the reaction Ir(hfac)(CO)2(g) + O2(g) → Ir(s) + CF3CHO(g) + 3/2 CF2O(g) + 7/2 CO(g), hfac: hexafluoroacetylacetonate by r2SCAN+rVV10//rev-vdW-DF2 (remark: this method missed its lab check, putting depositions too far uphill) → electronic reaction energy -0.07 eV, reaction free energy with each gas at 1 bar (200 °C) -3.55 eV, reaction free energy with each gas at 1 bar (300 °C) -4.21 eV, reaction free energy with each gas at 1 bar (400 °C) -4.87 eV
the reaction NiCl2(g) + 3 SiH2I2(g) → NiSi(s) + 1/2 SiCl4(g) + 3/2 SiI4(g) + 3 H2(g) by rev-vdW-DF2 (remark: this method missed its lab check, putting depositions too far uphill) → electronic reaction energy -4.21 eV, reaction free energy with each gas at 1 bar (200 °C) -4.20 eV, reaction free energy with each gas at 1 bar (300 °C) -4.19 eV, reaction free energy with each gas at 1 bar (400 °C) -4.18 eV
the reaction Cu(hfac)2(g) + chd(g) → Cu(s) + 2 Hhfac(g) + C6H6(g), Hhfac: hexafluoroacetylacetone (enol), chd: 1,3-cyclohexadiene, hfac: hexafluoroacetylacetonate by RPBE//rev-vdW-DF2 (remark: this method missed its lab check, putting depositions too far uphill) → electronic reaction energy -1.25 eV, reaction free energy with each gas at 1 bar (200 °C) -2.12 eV, reaction free energy with each gas at 1 bar (300 °C) -2.28 eV, reaction free energy with each gas at 1 bar (400 °C) -2.45 eV
reaction 2 Ni(iPr-amd)2(g) + SiHCl3(g) + 7 H2(g) → Ni2Si(s) + 4 CH3CH(CH3)NCHCH3(g) + 6 C2H4(g) + 3 HCl(g) + 4 NH3(g), iPr-amd: N,N'-diisopropylacetamidinate by RPBE//rev-vdW-DF2 (remark: this method missed its lab check, putting depositions too far uphill) → electronic reaction energy -0.99 eV, reaction free energy with each gas at 1 bar (200 °C) -7.31 eV, reaction free energy with each gas at 1 bar (300 °C) -8.67 eV, reaction free energy with each gas at 1 bar (400 °C) -9.99 eV
reaction CoSi(s) + CoCp2(g) → Co2Si(s) + 15/2 C(s) + 5/2 CH4(g) by r2SCAN+rVV10//rev-vdW-DF2 (remark: this method missed its lab check, putting depositions too far uphill) → electronic reaction energy -5.13 eV, reaction free energy with each gas at 1 bar (200 °C) -5.80 eV, reaction free energy with each gas at 1 bar (300 °C) -5.93 eV, reaction free energy with each gas at 1 bar (400 °C) -6.04 eV
balanced reaction 5 Ti(C6H6)2 + 12 SiHCl3 → Ti5Si3 + 10 C6H6 + 9 SiCl4 + 6 H2 (solid Ti5Si3, all other species gaseous) by optB88-vdW//rev-vdW-DF2 (remark: this method missed its lab check, putting depositions too far uphill) → electronic reaction energy -5.44 eV, reaction free energy with each gas at 1 bar (200 °C) -9.50 eV, reaction free energy with each gas at 1 bar (300 °C) -10.32 eV, reaction free energy with each gas at 1 bar (400 °C) -11.13 eV
reaction Zr(N(CH3)2)3Cp(g) + 2/3 Si3H8(g) → ZrSi2(s) + 3 CH3NCH2(g) + 5/2 C2H4(g) + 5/3 H2(g) by rev-vdW-DF2 (remark: this method missed its lab check, putting depositions too far uphill) → electronic reaction energy 3.51 eV, reaction free energy with each gas at 1 bar (200 °C) -0.45 eV, reaction free energy with each gas at 1 bar (300 °C) -1.21 eV, reaction free energy with each gas at 1 bar (400 °C) -1.97 eV
reaction NiCp2(g) + 25 O3(g) → Ni(s) + 10 CO2(g) + 25 O2(g) + 5 H2O(g) by optB88-vdW//rev-vdW-DF2 (remark: this method missed its lab check, putting depositions too far uphill) → electronic reaction energy -87.87 eV, reaction free energy with each gas at 1 bar (200 °C) -96.92 eV, reaction free energy with each gas at 1 bar (300 °C) -98.92 eV, reaction free energy with each gas at 1 bar (400 °C) -100.86 eV
the reaction Zr(N(CH3)2)3Cp(g) + 13/2 Al(CH3)3(g) → ZrAl3(s) + 7/2 Al(CH3)2Cp(g) + 3 CH3NCH2(g) + 14 H2(g) by rev-vdW-DF2 (remark: this method missed its lab check, putting depositions too far uphill) → electronic reaction energy 9.79 eV, reaction free energy with each gas at 1 bar (200 °C) 1.33 eV, reaction free energy with each gas at 1 bar (300 °C) 0.05 eV, reaction free energy with each gas at 1 bar (400 °C) -1.26 eV
reaction CoH(PF3)4(g) + 1/2 H2O2(g) → Co(s) + 4 PF3(g) + H2O(g) by r2SCAN+rVV10//rev-vdW-DF2 (remark: this method missed its lab check, putting depositions too far uphill) → electronic reaction energy 1.03 eV, reaction free energy with each gas at 1 bar (200 °C) -1.86 eV, reaction free energy with each gas at 1 bar (300 °C) -2.42 eV, reaction free energy with each gas at 1 bar (400 °C) -2.96 eV
reaction HfCp2Cl2(g) + 0.541 Si3H8(g) → HfSi(s) + 1.607 CpH(g) + 0.623 SiCl2(g) + 0.9836 C2H4(g) + 0.7541 HCl(g) by RPBE//rev-vdW-DF2 (remark: this method missed its lab check, putting depositions too far uphill) → electronic reaction energy 2.63 eV, reaction free energy with each gas at 1 bar (200 °C) 0.98 eV, reaction free energy with each gas at 1 bar (300 °C) 0.62 eV, reaction free energy with each gas at 1 bar (400 °C) 0.28 eV
the reaction MoI4(g) + 4 BH3(g) → Mo(s) + 4 BH2I(g) + 2 H2(g) by optB88-vdW//rev-vdW-DF2 (remark: this method missed its lab check, putting depositions too far uphill) → electronic reaction energy -1.52 eV, reaction free energy with each gas at 1 bar (200 °C) -2.18 eV, reaction free energy with each gas at 1 bar (300 °C) -2.29 eV, reaction free energy with each gas at 1 bar (400 °C) -2.40 eV
overall reaction TiF4(g) + 4 SiH3CH3(g) = TiSi2(s) + 2 SiF2(g) + 4 H2(g) + 4 CH4(g) by RPBE//rev-vdW-DF2 (remark: this method missed its lab check, putting depositions too far uphill) → electronic reaction energy 1.06 eV, reaction free energy with each gas at 1 bar (200 °C) -1.61 eV, reaction free energy with each gas at 1 bar (300 °C) -2.15 eV, reaction free energy with each gas at 1 bar (400 °C) -2.70 eV
reaction 2 Cu(s) + H2O2(g) → Cu2O(s) + H2O(g) by r2SCAN+rVV10//rev-vdW-DF2 (remark: not checked against measurements) → electronic reaction energy -2.62 eV, reaction free energy with each gas at 1 bar (200 °C) -2.61 eV, reaction free energy with each gas at 1 bar (300 °C) -2.61 eV, reaction free energy with each gas at 1 bar (400 °C) -2.60 eV
reaction WOF4(g) + 2 NH3(g) → W(s) + N2(g) + H2O(g) + 4 HF(g) by rev-vdW-DF2 (remark: this method missed its lab check, putting depositions too far uphill) → electronic reaction energy 3.76 eV, reaction free energy with each gas at 1 bar (200 °C) 1.64 eV, reaction free energy with each gas at 1 bar (300 °C) 1.24 eV, reaction free energy with each gas at 1 bar (400 °C) 0.84 eV
reaction Ni(iPr-amd)2(g) + 2 SiH2I2(g) → NiSi2(s) + 2 CH3CH(CH3)NCHCH3(g) + 2 CH3CN(g) + C2H2(g) + 2 H2(g) + 4 HI(g), iPr-amd: N,N'-diisopropylacetamidinate by r2SCAN+rVV10//rev-vdW-DF2 (remark: this method missed its lab check, putting depositions too far uphill) → electronic reaction energy 7.36 eV, reaction free energy with each gas at 1 bar (200 °C) 0.66 eV, reaction free energy with each gas at 1 bar (300 °C) -0.52 eV, reaction free energy with each gas at 1 bar (400 °C) -1.71 eV
reaction Ru(Me-amd)2(CO)2(g) + Al(CH3)3(g) → RuAl(s) + 7/2 C2H4(g) + 4 HCN(g) + 2 CO(g) + 9/2 H2(g), Me-amd: N,N'-dimethylacetamidinate by rev-vdW-DF2 (remark: this method missed its lab check, putting depositions too far uphill) → electronic reaction energy 10.17 eV, reaction free energy with each gas at 1 bar (200 °C) 0.90 eV, reaction free energy with each gas at 1 bar (300 °C) -0.72 eV, reaction free energy with each gas at 1 bar (400 °C) -2.34 eV
the reaction Mo((CH3)3CN)2(N(CH3)2)2(g) + NH3(g) → MoN(s) + 2 CH3C(CH2)CH3(g) + 4 HCN(g) + 13/2 H2(g) by rev-vdW-DF2 (remark: this method missed its lab check, putting depositions too far uphill) → electronic reaction energy 8.61 eV, reaction free energy with each gas at 1 bar (200 °C) -0.13 eV, reaction free energy with each gas at 1 bar (300 °C) -1.59 eV, reaction free energy with each gas at 1 bar (400 °C) -3.05 eV
reaction Co(Me-amd)2(g) + 6 SiH2Cl2(g) → CoSi2(s) + 4 SiHCl3(g) + 2 C2H2(g) + 4 HCN(g) + 9 H2(g), Me-amd: N,N'-dimethylacetamidinate by optB88-vdW//rev-vdW-DF2 (remark: this method missed its lab check, putting depositions too far uphill) → electronic reaction energy 9.30 eV, reaction free energy with each gas at 1 bar (200 °C) 0.35 eV, reaction free energy with each gas at 1 bar (300 °C) -1.16 eV, reaction free energy with each gas at 1 bar (400 °C) -2.70 eV
reaction AlH3(N(CH3)3)(g) + 1/2 [NiCl2]2(g) → NiAl(s) + N(CH3)3(g) + 1/2 H2(g) + 2 HCl(g) by r2SCAN+rVV10//rev-vdW-DF2 (remark: this method missed its lab check, putting depositions too far uphill) → electronic reaction energy -1.82 eV, reaction free energy with each gas at 1 bar (200 °C) -2.89 eV, reaction free energy with each gas at 1 bar (300 °C) -3.10 eV, reaction free energy with each gas at 1 bar (400 °C) -3.32 eV
reaction Rh(C2H4)2Cp(g) + 1/2 CH3OH(g) → Rh(s) + CpH(g) + 2 C2H4(g) + 1/2 HCHO(g) by r2SCAN+rVV10//rev-vdW-DF2 (remark: this method missed its lab check, putting depositions too far uphill) → electronic reaction energy 1.14 eV, reaction free energy with each gas at 1 bar (200 °C) -0.51 eV, reaction free energy with each gas at 1 bar (300 °C) -0.82 eV, reaction free energy with each gas at 1 bar (400 °C) -1.12 eV
reaction Ni(Me-amd)2(g) + 11 AlH(CH3)2(g) → NiAl3(s) + 2 Al(Me-amd)(CH3)2(g) + 6 Al(CH3)3(g) + 11/2 H2(g), Me-amd: N,N'-dimethylacetamidinate by r2SCAN+rVV10//rev-vdW-DF2 (remark: this method missed its lab check, putting depositions too far uphill) → electronic reaction energy -11.26 eV, reaction free energy with each gas at 1 bar (200 °C) -10.62 eV, reaction free energy with each gas at 1 bar (300 °C) -10.55 eV, reaction free energy with each gas at 1 bar (400 °C) -10.48 eV
the reaction 3 HfSi(s) + SiCl4(g) → 2 HfSi2(s) + HfCl4(g) by optB88-vdW//rev-vdW-DF2 (remark: this method missed its lab check, putting depositions too far uphill) → electronic reaction energy -1.26 eV, reaction free energy with each gas at 1 bar (200 °C) -1.44 eV, reaction free energy with each gas at 1 bar (300 °C) -1.47 eV, reaction free energy with each gas at 1 bar (400 °C) -1.50 eV
reaction 3 MoF6(g) + 7 SiH3CH3(g) → Mo3Si(s) + 6 SiF3CH3(g) + 21/2 H2(g) + CH3(g) by optB88-vdW//rev-vdW-DF2 (remark: this method missed its lab check, putting depositions too far uphill) → electronic reaction energy -18.99 eV, reaction free energy with each gas at 1 bar (200 °C) -23.25 eV, reaction free energy with each gas at 1 bar (300 °C) -24.06 eV, reaction free energy with each gas at 1 bar (400 °C) -24.89 eV